DFT results

r2SCAN+rVV10 gives SiHCl3 on an a-Si3N4 slab with 4.3 NH2 and 4.3 NH per nm² (coverage 0.86 × 10¹⁴ cm⁻², molecular state) (remark: one small patch, and a learned potential made the glass; the surface is metastable, as it has a lower form) a min. d(Si–N), adsorbate Si to surface N of 2.06 Å, a minimum H-bond length, surface N-H···Cl (H···acceptor distance) of 2.31 Å, a largest change in Si-Cl bond length on adsorption of 0.175 Å and a largest change in Si-H bond length on adsorption of -0.002 Å.

rev-vdW-DF2 predicts that SiH3 adsorbed on TiN(111), with a full layer of NH in the places of the next N (coverage 1.08 per nm², intact) (remark: an idealized termination) has a min. d(Si–N), adsorbate Si to surface N of 1.75 Å.

vdW-DF2 gives SiH2(NHtBu)2 adsorbed on bare cubic TaN(100), distorted (coverage 0.65 × 10¹⁴ cm⁻², molecular state) (remark: the thin slab distorts; the surface is metastable, as it has a lower form) a min. d(Si–N), adsorbate Si to surface N of 1.76 Å.

r2SCAN+rVV10 predicts that SiHCl3/Si(100)-(2×1) with NH2 and H on opposite ends of each dimer and every NH2 on the same side of the row (coverage 0.85 × 10¹⁴ cm⁻², molecular state) (remark: distant slab atoms move, so it may depend on the cell's size) has a min. d(Si–N), adsorbate Si to surface N of 2.06 Å, a minimum H-bond length, surface N-H···Cl (H···acceptor distance) of 2.49 Å, a largest change in Si-Cl bond length on adsorption of 0.132 Å and a largest change in Si-H bond length on adsorption of 0.016 Å.